Calculations on SnGeSi2O8 (#35) with HSE yield a calculated band gap Eg of 4.36 eV.